Computed values

Within rev-vdW-DF2//r2SCAN+rVV10, the reaction [C6H5N]H* + Hf(NMe2)4 → [C6H5N]Hf(NMe2)3* + HNMe2 (Hf(NMe2)4 = tetrakis(dimethylamido)hafnium) at a full inhibitor layer of aniline (bound by aniline + OH* → C6H6N* + H2O; 4.6 per nm²), less one molecule per cell, on m-HfO2(-111) with surface hydroxyls present as bridging OH (2.3 nm⁻²) and terminal OH (2.3 nm⁻²) (1.31 nm² supercell) (remark: not checked against measurements; from a constrained structure, not a true saddle) is found to have a transition-state energy (relative to the separated reactants) of 3.60 eV and an activation barrier (from the adsorbed state) of 4.21 eV.